* UOSe (P4/nmm), Cl substituting for Se, 12.5% Cl: HSE06 total spin magnetic moment of the cell 16.95 Bohr magnetons, largest atomic spin magnetic moment 2.149 Bohr magnetons